DFT results

PBEsol gives the (010) face of ScMnNi2P2 (Pmc21, orthorhombic) (13.7 Å film) an average nearest-neighbor distance ⟨d_NN⟩ of 2.317 angstrom, a z_max − z_min of the slab's atomic positions of 12.62 angstrom and a minimum atomic pair distance r_min of 2.178 angstrom.
PBEsol gives the (11-20) face of PbCdTe2 (R-3m, rhombohedral) (8.8 Å film) an average nearest-neighbor distance ⟨d_NN⟩ of 2.863 angstrom, a z_max − z_min of the slab's atomic positions of 7.418 angstrom and a minimum atomic pair distance r_min of 2.793 angstrom.
PBE+D3(BJ) gives a sheet of NiBr2 (R-3m) (4 layers) an average nearest-neighbor distance ⟨d_NN⟩ of 2.529 angstrom, a distance between the outermost atomic planes of 20.98 angstrom and an avg. interlayer spacing of 6.050 angstrom.
PBEsol predicts that the (010) surface of HfTiSi2 (Pmc21) (5.1 Å film) has an average nearest-neighbor distance ⟨d_NN⟩ of 2.498 angstrom, a z_max − z_min of the slab's atomic positions of 4.250 angstrom and a minimum atomic pair distance r_min of 2.378 angstrom.